{"compound": "Sr₂Cu₃O₄Cl₂(103)", "space_group": "#139", "system": "terminated by a half-occupied layer of Cu, with O₂Cl beneath", "method": "r²SCAN", "surface energy σ [J m⁻²]": 0.68}
{"compound": "Ra₂In₂O₅", "space_group": "#46", "system": "point defect V_O, site 8c at 0.01 0.75 0.25", "method": "r2SCAN with HSE06 band edges", "remark": "further charges may be stable", "(2+/+) defect level above the top of the valence band [eV]": 1.83, "(2+/+) defect level below the bottom of the conduction band [eV]": 0.06}